* α-cristobalite SiO2(101) surface with 4.9 single silanols/nm², etch step (*CH2)(*O)2SiF + HF(g) + NH3(g) → (*CH2)(*O)SiF2 + *OH + NH3(g) (HF breaking the Si-O back bond, with NH3 as the proton's relay; CH2 in place of one of the site's O neighbours), 1.63 nm² cell: rev-vdW-DF2//r2SCAN+rVV10 (remark: not checked against measurements; a better way to the gas may need less) desorption energy of the gaseous product 0.62 eV